Calculated properties

Task: estimate the HSE06 result for HgZnSe2 (I-42d).
Answer: calculated E_g (direct) 0.937 eV

Task: estimate the PBEsol result for Rh₃Ta₂ (010) (Fdd2, orthorhombic) (9.8 Å thick layer).
Answer: WF 4.6 eV

Q: What does HSE12 give for Zn₂PdTa (110) (P4/mmm, tetragonal) (4.1 Å thick layer) (remark: doubtful: the k-mesh, or the interpolation on it, may be too coarse)?
A: The density of electronic states g(E) within roughly 0.2 eV on either side of the Fermi level is 0.406 states/eV per atom.

Q: What does r2SCAN give for a neutral missing As atom in Al₅PAsSb₃ (R3m, rhombohedral) (vs. pure elements, 40 atoms/cell)?
A: The E_form is 4.2 eV.

Q: What does LDA give for the (010) surface of Sc2S2Te (Immm) (7.6 Å film)?
A: The E_vac − E_VBM is 5.6 eV.

Q: What does HSE06 give for Ni₂PdSc₃ (110) (P4/mmm, tetragonal) (8.9 Å thick layer)?
A: The calculated bandgap is 0.0 eV.

Q: What does r2SCAN give for Co₃Si (010) (Cmcm, orthorhombic) (3.7 Å thick layer) (remark: doubtful: it includes the strain energy of another functional's geometry)?
A: The surface energy σ is 2.2 J m⁻².

Task: estimate the TPSS result for a neutral As vacancy (site 1 of 2) in In6P2As3Sb (P2/m) (24-atom cell, from the pure elements) (remark: doubtful: it includes the strain energy of another functional's geometry).
Answer: E_form 0.7 eV

Q: What does r2SCAN give for a neutral In-on-Sc antisite (site 3 of 6) in InSc₆YN₈ (R3m, rhombohedral) (48 atoms per supercell)?
A: The calculated max. energy gap near E_F is 0.848 eV and the calculated energy gap between occupied and unoccupied states is 0.848 eV.

Task: estimate the r2SCAN result for Pb incorporated on the Na sublattice in sodium metathioborate (R3̄c, rhombohedral) (dopant: Pb, 8.33%).
Answer: unit-cell edge length a 15.09 Å, c 7.502 Å, doped-site bond distance d_avg, averaged over the 6 nearest neighbours 3.047 Å and relative change in volume per atom 0.694 %

Task: estimate the SevenNet-l3i5 (machine-learned potential) result for Ga₂In₃PAs₄ (010) (Cm, monoclinic) (6.2 Å thick layer).
Answer: surface energy σ 0.5 J m⁻²

Q: What does PBEsol give for a neutral In-on-As antisite (site 1 of 5) in Ga₅In₂P₂As₅ (Cm, monoclinic) (vs. pure elements, 42 atoms/cell)?
A: The E_form is 2.5 eV.

Task: estimate the HSE06 result for P incorporated on the O sublattice (site 1 of 5) in barium metavanadate (C222, orthorhombic) (1 out of 18) (remark: doubtful).
Answer: calculated max. energy gap near E_F 1.648 eV

Q: What does PBEsol give for FeRbS₂ (001) (C2/c, monoclinic) (7.2 Å thick layer)?
A: The maximum atom-resolved spin moment is 2.150 μB, the density of electronic states g(E) within roughly 0.2 eV on either side of the Fermi level is 0.557 states/eV per atom and the spin polarisation of the electronic states near the Fermi level is -77.57 %.

Task: estimate the LDA result for PtHf₂TiSe₈ (P2/m, monoclinic).
Answer: calculated bandgap 0.0 eV

Task: estimate the MVS result for a two-dimensional (2D) nanosheet of 1T-niobium ditelluride (1-layer slab).
Answer: density of electronic states g(E) within roughly 0.2 eV on either side of the Fermi level 0.735 states/eV per atom

Task: estimate the HSE06 result for BaCuBiTe3 (P-1).
Answer: calculated max. energy gap near E_F 1.179 eV and calculated energy gap between occupied and unoccupied states 1.179 eV

Q: What does HSE06 give for Al₆Ti (100) (C2/m, monoclinic) (9.5 Å thick layer)?
A: The calculated bandgap is 0.0 eV.

Q: What does r2SCAN give for Co substituting for Ru in Ba3Ru2NiO9 (P-3m1) (1 in 4) (remark: not the ground state)?
A: The ΔE_sub is 1.9 eV.

Q: What does PBEsol give for Pd₃U₃Sb₄ (I4̄3d, cubic)?
A: The maximum atom-resolved spin moment is 1.919 μB.

Task: estimate the PET-OMat-S (machine-learned potential) result for Al₂Ti₆P (P6̄2m, hexagonal).
Answer: average volume per atom 16 A^3/atom

Task: estimate the SCAN0 result for BiInSe₂ (R3m, rhombohedral).
Answer: calculated max. energy gap near E_F 1.578 eV and calculated energy gap between occupied and unoccupied states 1.578 eV

Q: What does PBEsol+DMFT give for a slab cut parallel to the (101̄0) plane of AlMn₂O₆ (≈8-Å-thick layer with the outermost Mn substituted by Cr, indices in the ordered crystal's lattice basis)?
A: The largest paramagnetic-state d-shell local moment at long times is 2.378 μB and the maximum instantaneous local moment of a d shell is 2.690 μB.

Q: What does r2SCAN give for a neutral Au-on-Ge antisite (next to 4 Au and 4 Zr) in AuZrGe₂ (C2/m, monoclinic) (32 atoms per supercell)?
A: The mean radial shift ⟨Δr⟩ of the defect's first neighbours (negative if inward) is 0.023 Å and the maximum atomic displacement in the host lattice is 0.153 Å.